First-principles data

PBEsol+SOC predicts that the (110) surface plane of Cr1 Ga1 Ru1 V1 (F-43m) (4.2-Å-thick slab) (remark: doubtful) has a DOS within ~0.2 eV of E_F of 0.807 states/eV per atom, a largest local magnetic moment (spin contribution) of 2.708 μ_B and a maximum on-site orbital magnetic moment (absolute value) of 0.012 μ_B.
r2SCAN predicts that Ba2Cu2BiS5 (C2/m) has a DOS within ~0.2 eV of E_F of 0.500 states/eV per atom.
LDA gives the (110) surface plane of Mg1 Pd8 (I4/mmm) (11.7-Å-thick slab) a DOS within ~0.2 eV of E_F of 1.330 states/eV per atom.
HSE06 gives Ta2Co3Cu3 (Cm) a DOS within ~0.2 eV of E_F of 0.315 states/eV per atom.